compound	symmetry	system	theory	result
monoclinic Ag2Au3Sn	C2	-	PET-OMat-S (machine-learned potential)	isotropic aggregate VS 0.996 km/s; θD^el 126.7 K
Ag3ZnIn8	Pm-3m	(111) surface, 3.8 Å film	r2SCAN	nearest-neighbor distance averaged over all atoms 2.766 Å; z_max − z_min of the slab's atomic positions 1.455 Å; minimum distance between any two atoms 2.754 Å
ScCuSnS3	Cmc21	(110) surface, 3.6 Å film	HSE12	E_vac − E_CBM 2.8 eV
tetragonal Sc2SnO2	I4/mmm	(1 0 0) face, 5.3 Å slab	PBEsol	density of states within about 0.2 eV of the Fermi energy 0.407 states/eV per atom
tetragonal BaYCo4P4	P4/mmm	neutral nitrogen interstitial (N_{i}), 40 atoms/cell	r2SCAN	maximum change in position of a host atom 0.164 Å
Pt5Ag6	C2/m	(001) surface, 13.3 Å film	PET-OMAD-S (machine-learned potential)	γ_surf 1.4 J m⁻²
orthorhombic Ti5Pd	Cmmm	tungsten dopant on a titanium site (W_{Ti}) (site 3 of 3), 10% W substitution	LDA	density of states within about 0.4 eV of the Fermi energy 1.246 states/eV per atom
orthorhombic Mg3Gd2Ni2	Cmmm	(1 1 0) face, 7.6 Å slab	HSE06	calculated band-gap energy 0.0 eV